{"formula": "α-cristobalite SiO2(101) with 4.9 single silanols per nm²", "case": "band of the C-H stretch of CH2 bonded to C and N (the lower in wavenumber of 2 such; one mode per cell) at the reacting site after the step O-H* + SiMe3(NEt2) → O-SiMe2(NEt2)* + CH4, 1.6 nm² cell", "xc": "PBEsol", "remark": "not checked against measurements; the product may have lower forms; rough, from few k-points", "per-cell infrared absorption intensity summed over x and y in the surface plane [km/mol]": 9.9}